Calculations on the (02-21) surface plane of SnAl3Ca2 (R-3m, no. 166) with DFT-r2SCAN yield a work function of 3.54 eV. With DFT-r2SCAN, we obtain for the (118) surface plane of Ni2HfSi3 (I4/mmm, no. 139) (spin polarization neglected) a work function of 4.71 eV. With DFT-r2SCAN, we obtain for the (301) surface of CoIr8 (I4/mmm) a work function of 5.46 eV. Calculations on the (210) surface plane of TaBaO3 (Pm-3m, no. 221) with DFT-r2SCAN yield a work function of 2.13 eV. With r2SCAN+rVV10, we obtain for the (211) surface plane of Ru2TaSc (Fm-3m, no. 225) a work function of 3.67 eV. Calculations on the (01-11) surface plane of AlIr2Ge2 (P-3m1, no. 164) with DFT-r2SCAN yield a work function of 4.67 eV. With DFT-r2SCAN, we obtain for the (10-12) surface plane of chromium titanium aluminium carbide (TiCr2AlC2) (P63/mmc, no. 194) a work function of 4.05 eV. Calculations on the (111) surface plane of Ru3Ta (Pm-3m, no. 221) with DFT-r2SCAN yield a work function of 4.72 eV. With r2SCAN+rVV10, we obtain for the (201) surface plane of Sc3ThAs4 (Cmmm, no. 65) a work function of 3.63 eV. With r2SCAN+rVV10, we obtain for the (10-10) surface plane of dihafnium sulfide (Hf2S) (P63/mmc, no. 194) a work function of 4.26 eV. Calculations on the (01-12) surface plane of Sc3SbSe2 (P-3m1, no. 164) with DFT-r2SCAN yield a work function of 3.31 eV. Calculations on the (010) surface plane of AlZn2Zr2 (Cmmm, no. 65) with DFT-r2SCAN yield a work function of 4.72 eV. Calculations on the (110) surface of Ru2VGa (Fm-3m) with DFT-r2SCAN yield a work function of 4.66 eV. Calculations on the (101) surface plane of Pt2CaNaGe (C2, no. 5) with DFT-r2SCAN yield a work function of 3.67 eV. With DFT-r2SCAN, we obtain for the (210) surface plane of InCo2Zr2 (P4/mbm, no. 127) a work function of 3.62 eV. Calculations on the (001) surface plane of BiLu2O2 (I4/mmm, no. 139) with DFT-r2SCAN yield a work function of 5.33 eV. With DFT-r2SCAN, we obtain for the (311) surface plane of CrW3 (Fm-3m, no. 225) a work function of 3.96 eV. With DFT-r2SCAN, we obtain for the (041) surface plane of Pd5Mg2Te (Pbam, no. 55) a work function of 4.37 eV. With DFT-r2SCAN, we obtain for the (102) surface plane of Cu6ScSi2 (P4/mmm, no. 123) a work function of 4.34 eV. With r2SCAN+rVV10, we obtain for the (11-20) surface plane of HgGeTe (P3m1, no. 156) a work function of 4.54 eV. With DFT-r2SCAN, we obtain for the (015) surface of MoPt2 (Immm) a work function of 5.19 eV. With DFT-r2SCAN, we obtain for the (112) surface plane of AlCo2Sc2 (Immm, no. 71) a work function of 3.89 eV. With DFT-r2SCAN, we obtain for the (11-21) surface plane of Pd5Sr (P6/mmm, no. 191) a work function of 4.21 eV. Calculations on the (001) surface plane of Ga3Zr5 (I4/mcm, no. 140) with DFT-r2SCAN yield a work function of 3.72 eV.